Calculated properties

Task: estimate the GGA-PBEsol result for Ga2 In1 N1 Sb2 (space group Cm).
Answer: density of states within about 0.2 eV of the Fermi level 0.162 states/eV per atom, shear modulus (Hill average) 28.54 GPa, Young's modulus (Hill average) 74.56 GPa, Poisson's ratio (Hill average) 0.306, longitudinal speed of sound in a polycrystal 4.077 km/s and transverse speed of sound in a polycrystal 2.154 km/s

Q: What does HSE06 give for Au2 Ba1 Ca1 P2 (space group P-3m1) (using the BaCaAg2P2 cell parameters)?
A: The calculated band gap is 0.00 eV.

Task: estimate the GAM result for Be7 Hg1 S5 Se3 (space group P3m1).
Answer: hole mass (harmonic mean over directions) 0.758 m_e

Task: estimate the HSE06 result for RhCuAl2 (space group P63mc).
Answer: density of states within about 0.2 eV of the Fermi level 0.330 states/eV per atom

Q: What does GGA-PBEsol give for Al2 Li1 Na1 S4 (space group I-4) (using the LiAgAl2S4 cell parameters)?
A: The lowest optical phonon at the zone centre (negative if imaginary) is 87.89 cm⁻¹, the mean electronic relative permittivity is 4.264, the long-wavelength refractive index (mean over directions) is 2.065 and the birefringence (extraordinary less ordinary index) is 0.053.

Task: estimate the MACE-MPA-0 (machine-learned potential) result for Li5 O1 P1 (space group P4/mmm) (remark: doubtful: the cell is unstable against strain in DFT).
Answer: elastic constant C11 83.53 GPa, elastic constant C12 40.41 GPa, elastic constant C13 41.81 GPa, elastic constant C33 104.8 GPa and elastic constant C44 -30.45 GPa

Q: What does GGA-PBEsol give for Cu4 Nb1 Pt1 (space group F-43m) ((110) biaxial strain, ε = -1.6%)?
A: The lowest optical phonon at the zone centre (negative if imaginary) is 98.77 cm⁻¹.

Task: estimate the revTPSS result for Ag2InAlSe4 (space group I-4).
Answer: calculated band gap 0.77 eV

Q: What does PET-OMAD-S (machine-learned potential) give for Ca2 Rh1 Si1 (space group Amm2)?
A: The formation energy is -0.58 eV per atom.

Q: What does LDA give for CsRbGeBr4 (space group I4mm) (-2% biaxial strain in the (110) plane)?
A: The calculated smallest direct gap is 1.108 eV.

Task: estimate the PET-OMat-S (machine-learned potential) result for Bi1 Cd1 P1 Si1 (space group I212121) (uniaxially strained by +2.4% along [010], zero transverse strain).
Answer: energy relative to the unstrained cell 3.349 meV/atom and uniaxial stress, positive in tension 1.602 GPa

Task: estimate the PET-MAD-S 1.6 (machine-learned potential) result for B2 Hf2 W1 (space group P4/mbm).
Answer: volume 13.4 Å³ per atom